Q: What does HSE give for Sc2Bi3Sb3S12 [R3] (remark: doubtful: it includes the strain energy of another functional's geometry)?
A: The energy of mixing from ScBi3S6 and ScSb3S6 in the R-3 structure is 1.195 meV/atom.

Task: estimate the DFT-LDA result for ScBi2SbS6 [P1].
Answer: energy of mixing from ScBi3S6 and ScSb3S6 in the R-3 structure 1.171 meV/atom